Simulation summary

interstitial H near the a-Al₂O₃/a-SiO₂ interface, 4.7 Å into the amorphous SiO2 from interface 1, bonded to 1 O at charge +1, bonded to 1 Si at charge -1; hybrid DFT (HSE06) (remark: one site in one model; a metastable level; the H stays a proton, with its electrons on the stack's own atoms; not converged with the cell's size; this method missed its lab check); transition level above valence band of amorphous Al2O3 (0/-1) 3.55 eV; transition level below conduction band of amorphous Al2O3 (0/-1) 1.89 eV; transition level above valence band of amorphous SiO2 (0/-1) 4.06 eV; transition level below conduction band of amorphous SiO2 (0/-1) 3.41 eV